Calculated properties

MoMnGa [I4mm, tetragonal] by r²SCAN => average volume of molybdenum atoms by Bader partitioning 16.6 Å³, average volume of manganese atoms by Bader partitioning 12.1 Å³, average volume of gallium atoms by Bader partitioning 14.4 Å³
W₅Mo [C2/m, monoclinic] by r²SCAN => average volume of tungsten atoms by Bader partitioning 16.1 Å³, average volume of molybdenum atoms by Bader partitioning 14.8 Å³
BaPdAg2In4 [R-3m] by r²SCAN => average volume of barium atoms by Bader partitioning 31.1 Å³, average volume of palladium atoms by Bader partitioning 20.1 Å³, average volume of silver atoms by Bader partitioning 23.4 Å³, average volume of indium atoms by Bader partitioning 24.8 Å³
Ni₁₃Rh₂ [P-1, triclinic] by r²SCAN => average volume of nickel atoms by Bader partitioning 10.6 Å³, average volume of rhodium atoms by Bader partitioning 14.1 Å³
ScCuIn2 [I4/mmm] by r²SCAN => average volume of scandium atoms by Bader partitioning 12.1 Å³, average volume of copper atoms by Bader partitioning 17.1 Å³, average volume of indium atoms by Bader partitioning 24.2 Å³
ScMg₅Pd₆ [P2/m, monoclinic] by r²SCAN => average volume of scandium atoms by Bader partitioning 10.2 Å³, average volume of magnesium atoms by Bader partitioning 5.6 Å³, average volume of palladium atoms by Bader partitioning 25.8 Å³
Cu₁₃Ge₂ [P-1, triclinic] by r²SCAN => average volume of copper atoms by Bader partitioning 11.6 Å³, average volume of germanium atoms by Bader partitioning 14.5 Å³
Cs₂HgSeBr₆ [I4/mmm, tetragonal] by r2SCAN+rVV10 => average volume of cesium atoms by Bader partitioning 41.8 Å³, average volume of mercury atoms by Bader partitioning 22.2 Å³, average volume of selenium atoms by Bader partitioning 21.4 Å³, average volume of bromine atoms by Bader partitioning 38.2 Å³
Ba₃Sr₃Bi₂N₂ [P6₃/mmc, hexagonal] by r2SCAN+rVV10 => average volume of barium atoms by Bader partitioning 28.4 Å³, average volume of strontium atoms by Bader partitioning 21.2 Å³, average volume of bismuth atoms by Bader partitioning 59.5 Å³, average volume of nitrogen atoms by Bader partitioning 19.8 Å³
YClF₂ [Cmcm, orthorhombic] by r²SCAN => average volume of yttrium atoms by Bader partitioning 12.2 Å³, average volume of chlorine atoms by Bader partitioning 26.2 Å³, average volume of fluorine atoms by Bader partitioning 12.2 Å³
SrGa₂O₄ [I-42d, tetragonal] by r²SCAN => average volume of strontium atoms by Bader partitioning 15.8 Å³, average volume of gallium atoms by Bader partitioning 8.9 Å³, average volume of oxygen atoms by Bader partitioning 15.0 Å³
Ba₂Sn₇ [R-3m, rhombohedral] by r²SCAN => average volume of barium atoms by Bader partitioning 30.8 Å³, average volume of tin atoms by Bader partitioning 32.3 Å³